{"compound": "B19 MoIr", "method": "r²SCAN", "remark": "not checked against measurements", "SF,open/SF,total [%]": 62, "closed hole pocket share of the Fermi surface area [%]": 37}